{"compound": "amorphous HfO2 film surface with an areal OH density of 6.7/nm²", "system": "reaction O-H* + Hf(NMe2)4 → O-Hf(NMe2)3* + HNMe2 (Hf(NMe2)4 = tetrakis(dimethylamido)hafnium) at a full inhibitor layer of CF3C2H4SH (bound by CF3C2H4SH + OH* → C3H4SF3* + H2O; 3.3 per nm²), 1.19 nm² cell, gas at 10 Pa", "method": "transition-state theory on HSE06-D3(BJ)//r2SCAN+rVV10", "remark": "not checked against measurements; an unconfirmed saddle; one patch of a glass that a learned potential made; the separated products may be too high; with estimated vibrations", "log10 of the net rate per site in s⁻¹ at 150 °C, ignoring competing reactions": -10.0, "log10 of the net rate per site in s⁻¹ at 250 °C, ignoring competing reactions": -9.6, "log10 of the net rate per site in s⁻¹ at 350 °C, ignoring competing reactions": -9.4}